At the r2SCAN meta-GGA level, Sr2CaPdAl3Ge2 (Amm2) shows an avg. distance from Sr to its 15 NNs of 3.406 Å.

According to HISS, a two-dimensional crystal of Zr2TiS6 (C2/m) (1 layer) has a valence band maximum below the vacuum level of 7.25 eV.

At the PET-OMAD-S (machine-learned potential) level, Mg4Te3S (Cm) shows a Voigt–Reuss–Hill shear modulus of 11.88 GPa, a VRH-averaged elastic modulus E of 32.27 GPa, a maximum zone-centre phonon frequency ω_max of the modelled cell of 302.2 cm⁻¹, an excess enthalpy over a mechanical mixture of P63mc MgTe and P63mc MgS of 33.29 meV per atom, a ν (Hill average) of 0.358 and an isotropic aggregate VP of 3.912 km/s.

At the DFT (PBEsol) level, neutral antisite U on the Mn sublattice (UMn) in Ba2UMnO6 (Fm-3m) (40-atom cell) shows a mean radial shift ⟨Δr⟩ of the defect's first neighbours (negative if inward) of -0.030 Å and a largest displacement magnitude among host-lattice atoms of 0.139 Å.